Computed values

[HSE06 ΔSCF] nitrogen-containing SiO2 on the (001) surface of silicon, Si atom (bonded to 3 Si at 2.37 to 2.41 Å; 0.0 Å from the defect's centre; 1.0 Å into the Si from the interface) at a Si dangling bond (backed by three Si) (charge -1; 1.0 Å into the Si from the interface) in a stack (remark: atoms' shifts narrowly missed their lab check; one small model of the interface; the frozen core made Si's shifts 12% too large in test molecules): Si 2p binding energy shift with respect to the average in the interior of defect-free silicon = -1.40 eV
[PBEsol ΔSCF on r2SCAN geometries] diamond cubic Si (Fd-3m), Ge on Si's site next to Sb on Si's site, charge +1, atom: Si with 3 Si at 2.34 to 2.35 Å and 1 Sb at 2.55 Å, 2.6 Å from the defect (remark: such values missed their lab check; one k-point can split like atoms by about 0.3 eV; the frozen core may make Si's shifts 10 to 20% too large): Si 2p core-level shift relative to the perfect crystal = 0.54 eV